Formula	Space group	Method	Remark	Result
Ca₂LaRuO₆	R3̄	PBEsol	not the ground state	elastic stiffness constant C44 50.72 GPa; max. atomic spin moment ms 1.504 Bohr magnetons; Hill-averaged Poisson ratio 0.308; isotropic aggregate VP 6.359 km s⁻¹; aggregate shear-wave velocity VS 3.350 km s⁻¹; ΘD (elastic) 464.9 K
ordered Sc₀.₅Al₀.₅N	P4/mmm	MACE-MPA-0 (machine-learned potential)	-	elastic stiffness constant C44 177.9 GPa
CaZnO₂	P4̄m2	rigid-ion Morse (force field)	doubtful: it relaxed to a cell whose proportions differ from the given one's by over 8%	elastic stiffness constant C44 8.19 GPa; Hill-averaged Poisson ratio 0.442; isotropic aggregate VP 5.602 km s⁻¹; aggregate shear-wave velocity VS 1.800 km s⁻¹; ΘD (elastic) 249.3 K
Hg2SSe	P3m1	PBEsol	doubtful	elastic stiffness constant C44 12.10 GPa; Hill-averaged Poisson ratio 0.382; isotropic aggregate VP 3.067 km s⁻¹; aggregate shear-wave velocity VS 1.342 km s⁻¹; ΘD (elastic) 149.9 K